Formula, Space group, Case, Theory, d_min(Cu–Cu) [angstrom], d_min(Cu–Ta) [angstrom], d_min(Cu–C) [angstrom], d_min(Ta–Ta) [angstrom], d_min(Ta–C) [angstrom], d_min(C–C) [angstrom]
cubic tantalum(IV) carbide, Fm-3m, "Cu randomly substituted for Ta, defect-to-lattice-site ratio 2.9:100, corresponding to 6% of the tantalum positions", DFT (PBEsol), 2.63, 2.77, 1.97, 3.03, 2.14, 3.02